compound & case & functional & remark & ΔE$_B$(Nb 3d5/2) relative to Nb bound to 5 Cl in NbCl$_5$(g) [eV] \\
\hline
clean Si(100)-p(2×2) with buckled dimers & Nb atom (in Cl2Nb; bonded to 2 Cl, and to 3 Si of the surface) of reacted NbCl5 (split into Cl2Nb (on Si) and 3 × Cl (on Si)), θ = 0.85 nm⁻² & HSE06 ΔSCF on r2SCAN+rVV10 geometries & not checked against measurements; other products may be lower; less sure, as electrons probably drifted into a level that the hole pulls down; less sure for a transition metal in a compound & -5.29 \\
a-Al$_2$O$_3$ with OH coverage of 7.2 nm⁻² & Nb atom (bonded to 5 Cl, and to O of the surface) of intact adsorbed NbCl5, θ = 0.90 nm⁻² & HSE06 ΔSCF on r2SCAN+rVV10 geometries & not checked against measurements; one small patch, and a learned potential made the glass; the surface is metastable, as it has a lower form; less sure, as electrons probably drifted into a level that the hole pulls down; less sure for a transition metal in a compound & -1.52 \\